{"formula": "orthorhombic SRO", "case": "(100) facet, 11.0 Å thick layer", "xc": "GGA-PBE", "WF [eV]": 4.61, "observed": "SrRuO3 (Pnma): work function 4.95 eV"}
{"formula": "orthorhombic MoTiTa2S8", "sg": "Pmm2, no. 25", "case": "neutral missing Ta atom (site 2 of 2), 24 atoms per supercell, pure elements as reference", "xc": "rev-vdW-DF2", "defect formation energy [eV]": 5.43}